Pd<sub>7</sub>Zn in I4/mmm, No. 139 was studied in HSE06, where its lowest optical phonon at the zone centre (negative if imaginary) equals 97.42 cm⁻¹.
YZrCu<sub>2</sub>In<sub>2</sub> in P-6m2, No. 187 was studied in HSE06, where its volume equals 20.6 Å³ per atom.